Q: What does HSE06 on r2SCAN geometries give for a Ga atom (bonded to 4 O; to 5 O without the defect; 2.22 Å from the defect) at an O vacancy (charge +2; the missing O was bonded to 3 Ga; nearest metals Ga at 2.2 Å, Ga at 2.6 Å, Ga at 2.9 Å, Ga at 3.1 Å and Ga at 3.1 Å) in amorphous In-Ga oxide (In:Ga = 1:5) (remark: such values missed their lab check; a learned potential made the glass)?
A: The C_Q (e²qQ/h) of ⁷¹Ga is -16.2 MHz.

Q: What does HSE06 on r2SCAN geometries give for a Ga atom (bonded to 4 O; 3.91 Å from the defect) at an O vacancy holding one H (charge +1; as H on metal; the missing O was bonded to 2 Ga and 2 Zn; nearest metals Zn at 1.9 Å, Ga at 1.9 Å, Zn at 2.4 Å, Ga at 2.4 Å and Zn at 3.4 Å) in amorphous Ga-Zn oxide (Ga:Zn = 2:1) (remark: such values missed their lab check; a learned potential made the glass)?
A: The C_Q (e²qQ/h) of ⁷¹Ga is 24.4 MHz.

Task: estimate the LAK on r2SCAN geometries result for a Ga atom (bonded to 4 O; 2.53 Å from the defect) at interstitial H (charge -1; as H on metal; nearest metals Ga at 1.5 Å, Zn at 2.1 Å, Ga at 2.5 Å, Ga at 2.8 Å and Ga at 2.9 Å) in non-crystalline Ga-Zn oxide of metal composition Ga:Zn = 5:1 (remark: such values missed their lab check; a learned potential made the glass; usually not the lowest form at this charge).
Answer: C_Q (e²qQ/h) of ⁷¹Ga 12.7 MHz